1. AlN, interstitial Co atom, q = +1, spin state 2S = 2: PBEsol (partly with r2SCAN force constants) + T-matrix (remark: not checked against measurements; the defect's scattering is probably a little low; a charged defect's resonance can depend on the cell's size; leaves out scattering by the defect's spin or reorientation) lowest frequency of resonant phonon scattering, identified from phase shifts, sharp or broad 4.0 THz
2. GaP, interstitial H atom, charge state +1: r2SCAN + T-matrix (remark: not checked against measurements; the defect's scattering is probably a little low; a charged defect's resonance can depend on the cell's size; rough, as an atom is too loosely held to be harmonic) lowest frequency of resonant phonon scattering, identified from phase shifts, sharp or broad 2.1 THz
3. InP, Al-for-In substitution, charge state q = 0: PBEsol (partly with r2SCAN force constants) + T-matrix (remark: not checked against measurements) lowest frequency of resonant phonon scattering, identified from phase shifts, sharp or broad 2.9 THz
4. bixbyite In2O3 (Ia-3, No. 206), V_In, In position of site symmetry C2, defect charge -3: PBEsol (partly with r2SCAN force constants) + T-matrix (remark: not checked against measurements; the defect's scattering is probably a little low; a charged defect's resonance can depend on the cell's size; the change in the bonds probably reaches beyond the atoms calculated; a lower structure may have been missed; this charge state may not be the stable one) lowest frequency of resonant phonon scattering, identified from phase shifts, sharp or broad 4.6 THz